First-principles data

* Mg at the (10-12)[1-210] symmetric tilt boundary in hexagonal close-packed Ru, on Ru sites, solute coverage 5.84 atoms/nm²: DFT (r2SCAN) shortest Mg-Ru contact 2.66 Å, shortest Mg-Mg contact 2.70 Å, magnesium solute charge by Bader partitioning 1.57 e, change in grain boundary normal expansion with respect to the clean boundary 0.22 Å